Calculated properties

trigonal CaSrNCl [P$\bar{3}$m1] | DFT-r2SCAN | static ε$_{r}$ 13.3
tetragonal MgNaAsO$_{4}$ [I$\bar{4}$] | DFT (LDA) | E$_{f}$ -2.18 eV/atom
trigonal In$_{2}$La$_{3}$Si [P$\bar{3}$m1] | r2SCAN+SOC | density of states N(E) averaged over approximately E$_{F}$ ± 0.2 eV 0.472 states/eV per atom
weberite-type TaLa$_{3}$O$_{7}$, -1% uniaxial strain along [100] | evGW0@r2SCAN | theoretical E$_{g}$ (direct) 5.730 eV [experimental value: unstrained TaLa3O7 (orthorhombic weberite, Cmcm): band gap = 4.6 eV]
tetragonal Ga$_{3}$P$_{2}$Sb [I$\bar{4}$m2], +0.8% biaxial strain in the (001) plane | PET-OMat-S (machine-learned potential) | lattice thermal conductivity (κ$_{xx}$ + κ$_{yy}$ + κ$_{zz}$)/3 at room temperature 19.25 W/m·K | basal-plane (⊥ c) lattice thermal conductivity at room temperature 22.33 W/m·K | directionally averaged lattice thermal conductivity at room temperature without isotope scattering 19.84 W/m·K
cubic Laves phase Co$_{2}$La | PBEsol+DMFT | largest screened d-shell local moment in the paramagnetic phase 0.488 Bohr magnetons | largest instantaneous d-electron local moment 1.530 Bohr magnetons | m*/m$_{band}$ 1.874
tetragonal IrLaSiC [P4/nmm] | DFT-r2SCAN | V/N 17.3 Å3/atom
rhombohedral B$_{5}$PAsSb$_{3}$ [R3m], -0.75% biaxial strain in the (10-10) plane | PBEsol+D3(BJ) | theoretical E$_{g}$ (direct) 1.081 eV
tetragonal VTaSi$_{2}$As$_{2}$ [P4mm] | PET-OMat-S (machine-learned potential) | bulk modulus B$_{0}$ 152 GPa
hexagonal SiO$_{2}$ [P6$_{3}$22], +2.25% shear strain between [11-20] and [1-100] | DFT-r2SCAN | theoretical band gap 6.17 eV [experimental value: unstrained SiO2 (phase not stated): band gap = 9.0 eV (300 K)]
monoclinic Ta$_{2}$SrS$_{5}$O [Cm], +2% uniaxial strain along [001], other dimensions held | r2SCAN50 | theoretical band gap 4.48 eV
tetragonal SnZnAg$_{2}$S$_{4}$ [I$\bar{4}$2m] | optB86b-vdW | V/N 22.9 Å3/atom